[PET-MAD-S 1.6 (machine-learned potential)] AlB4N5 (R3m): bulk modulus = 311 GPa